Simulation summary

Crystal & Space group & Functional & Remark & Average volume per atom [A^3/atom] \\
\hline
In2B4PSb5 & Cm & r2SCAN & - & 22 \\
Ni4Co4N & I4/mmm & HSE06 & doubtful & 11 \\